Simulation summary

Task: estimate the r²SCAN+rVV10 result for the vanadium nitride (100)/cobalt sulfarsenide (010) interface (remark: this method failed a lab check: work of separation).
Answer: work of separation 1.11 J/m²

Task: estimate the r²SCAN+rVV10 with HSE06 band edges result for R-3m HgIn(01-12) on F-43m AlSb(110) (remark: this method failed a lab check: a barrier's change between two metals on one substrate).
Answer: electron barrier 1.06 eV and hole barrier 0.497 eV

Task: estimate the r²SCAN+rVV10 with HSE06 band edges result for Fm-3m Ag(111) on P42/nmc HfO2(100), fit 4 (remark: this method failed a lab check: a barrier's change between two metals on one substrate).
Answer: electron barrier 2.74 eV and hole barrier 3.57 eV

Task: estimate the r²SCAN+rVV10 result for the samarium(0001)/calcium selenide (100) interface (remark: this method failed a lab check: work of separation).
Answer: work of separation 0.935 J/m²

Q: What does HSE06 + SOC give for ZnO/Cd0.1875Zn0.8125O on Cd0.25Zn0.75O(10−10) (remark: this method failed a lab check: barrier for holes)?
A: The hole barrier from the first layer into the second is -0.0527 eV.

Task: estimate the G0W0 with spin-orbit coupling result for Ba2TiO4 (P6222).
Answer: computed band gap 4.9 eV

Task: estimate the r²SCAN+rVV10 result for the ScRh3(100)/calcium sulfide (100) interface (remark: this method failed a lab check: work of separation).
Answer: work of separation 1.91 J/m²

Task: estimate the r²SCAN+rVV10 with HSE06 band edges result for strontium telluride (100) grown on magnesium telluride (10-10).
Answer: valence offset (film less substrate) 0.262 eV and conduction offset (film less substrate) -0.653 eV

Q: What does r2SCAN give for Ti6AuIn (Pm-3)?
A: The formation energy is -0.3 eV per atom.

Q: What does r²SCAN+rVV10 give for the diplatinum silicide (101)/tetragonal zirconia(001) interface (remark: this method failed a lab check: work of separation)?
A: The work of separation is 0.843 J/m².

Q: What does a dielectric-dependent hybrid + SOC give for KTaO3/BiGa0.25Sc0.75O3 on SrTiO3(001)?
A: The hole barrier from the first layer into the second is -1.14 eV, the computed first layer's gap is 3.85 eV and the computed second layer's gap is 3.51 eV.

Q: What does r²SCAN+rVV10 with HSE06 band edges give for magnesium oxide (100) grown on cadmium tin arsenide (100)?
A: The valence offset (film less substrate) is -1.56 eV and the conduction offset (film less substrate) is 4.94 eV.

Task: estimate the r2SCAN result for infinite-layer SrCuO2 (P4/mmm).
Answer: largest atomic moment 0.46 μB, magnetisation 0.00 T and lead of parallel spins over the best other order -31 meV per magnetic atom

Q: What does r²SCAN+rVV10 with HSE06 band edges give for the molybdenum(110)/calcium oxide (100) interface, lattice match 2 (remark: this method failed a lab check: a barrier's change between two metals on one substrate)?
A: The electron barrier is 1.95 eV and the hole barrier is 3.36 eV.

Q: What does r²SCAN+rVV10 with HSE06 band edges give for R-3m CdCl2(0001) on R-3m YOF(0001)?
A: The valence offset (film less substrate) is -1.71 eV and the conduction offset (film less substrate) is -3.51 eV.

Task: estimate the PBEsol result for CaCo2O4 (Pmmn).
Answer: shear modulus 71 GPa and Young's modulus 185 GPa